Computed values

Crystal & Space group & System & Functional & Remark & Result \\
\hline
Nb3Al & Pm-3n & jump of one host Nb atom into a neighboring Nb vacancy, 2.59 Å jump with fractional vector 0.5, 0, 0 & LAK + a wind-force scattering model & the same calculation in r2SCAN missed its lab check; the lattice has imaginary phonons in one or more functionals; the calculated sign isn't robust; its sign is often wrong in transition metals & K (= Z*w·ρ, j ∥ jump direction, negative along the electron flow) -55 uOhm cm \\
NiAl3 & Pnma & vacancy-mediated Ni self-diffusion jump, jump distance 3.77 Å, fractional displacement (0.5, 0, -0.39) & r2SCAN + a wind-force scattering model & this method missed its lab check; its sign is often wrong in transition metals; the jump passes through an intermediate minimum & K (= Z*w·ρ, j ∥ jump direction, negative along the electron flow) -260 uOhm cm; product of wind effective charge and resistivity, K = ρZ*_wind, current along the a axis (negative if the atom is pushed with the electrons) -280 uOhm cm; electron-wind coefficient K = Z*_wind ρ for current along c (negative for a push along the electron flow) -197 uOhm cm \\
Au (gold) & Fm-3m & exchange of a solute Rh atom with a neighboring Au vacancy, jump distance 2.92 Å, fractional displacement (0, 0.5, 0.5) & RPBE + a wind-force scattering model & the same calculation in r2SCAN missed its lab check; may depend on the cell's size & K (= Z*w·ρ, j ∥ jump direction, negative along the electron flow) -265 uOhm cm \\
Ta & Im-3m & jump of one solute Cr atom into a neighboring Ta vacancy, 2.86 Å jump with fractional vector 0.5, 0.5, 0.5 & r2SCAN + a wind-force scattering model & this method missed its lab check; the functionals differ widely; its sign is often wrong in transition metals & K (= Z*w·ρ, j ∥ jump direction, negative along the electron flow) 66 uOhm cm \\
Mo (molybdenum) & Im-3m & exchange of a solute Ni atom with a neighboring Mo vacancy, jump distance 2.73 Å, fractional displacement (0.5, 0.5, 0.5) & RPBE + a wind-force scattering model & the same calculation in r2SCAN missed its lab check; its sign is often wrong in transition metals & K (= Z*w·ρ, j ∥ jump direction, negative along the electron flow) -130 uOhm cm \\
Ru (elemental ruthenium) & P6_3/mmc & exchange of a solute Si atom with a neighboring Ru vacancy, jump distance 2.7 Å, fractional displacement (1, 1, 0) & LAK + a wind-force scattering model & the same calculation in r2SCAN missed its lab check; its sign is often wrong in transition metals & K (= Z*w·ρ, j ∥ jump direction, negative along the electron flow) 100 uOhm cm \\
AlHf & Cmcm & vacancy-mediated Al self-diffusion jump, jump distance 2.62 Å, fractional displacement (0, 0.14, 0.5) & r2SCAN + a wind-force scattering model & this method missed its lab check; its sign is often wrong in transition metals & K (= Z*w·ρ, j ∥ jump direction, negative along the electron flow) -85 uOhm cm; K (= Z*w·ρ, I ∥ b, negative along the electron flow) -48 uOhm cm; electron-wind coefficient K = Z*_wind ρ for current along c (negative for a push along the electron flow) -104 uOhm cm \\
Pd2Si (dipalladium silicide) & P-62m & vacancy-mediated Pd self-diffusion jump, diffusion step of 2.97 Å between crystallographically equivalent Pd sites, Wyckoff position 3f, displacement 0.26, -0.26, 0 in lattice coordinates & r2SCAN + a wind-force scattering model & this method missed its lab check; the crystal distorts easily, so it may depend on the cell; may depend on the cell's size; its sign is often wrong in transition metals & K (= Z*w·ρ, j ∥ jump direction, negative along the electron flow) -143 uOhm cm \\
Ni2Si & Pnma & jump of one host Ni atom into a neighboring Ni vacancy, 2.56 Å jump with fractional vector -0.13, 0, -0.35, from the 4c Ni site whose nearest neighbor is Si at 2.32 Å to the 4c Ni site whose nearest neighbor is Si at 2.29 Å & PBEsol + a wind-force scattering model & the same calculation in r2SCAN missed its lab check; its sign is often wrong in transition metals & K (= Z*w·ρ, j ∥ jump direction, negative along the electron flow) -230 uOhm cm \\
WSi2 & I4/mmm & jump of one host Si atom into a neighboring Si vacancy, 2.58 Å jump with fractional vector 0, 0, 0.33 & LAK + a wind-force scattering model & the same calculation in r2SCAN missed its lab check; the scattering model may not suit this case; its sign is often wrong in transition metals & K (= Z*w·ρ, j ∥ jump direction, negative along the electron flow) 59 uOhm cm \\
Rh (elemental rhodium) & Fm-3m & exchange of a solute Hf atom with a neighboring Rh vacancy, jump distance 2.69 Å, fractional displacement (0, 0.5, 0.5) & PBEsol + a wind-force scattering model & the same calculation in r2SCAN missed its lab check; its sign is often wrong in transition metals & K (= Z*w·ρ, j ∥ jump direction, negative along the electron flow) 68 uOhm cm \\
NbSi2 (niobium disilicide) & P6_222 & vacancy-mediated Si self-diffusion jump, jump distance 2.64 Å, fractional displacement (0.32, 0.63, 0) & RPBE + a wind-force scattering model & the same calculation in r2SCAN missed its lab check; the calculated sign isn't robust; its sign is often wrong in transition metals & K (= Z*w·ρ, j ∥ jump direction, negative along the electron flow) 1 uOhm cm \\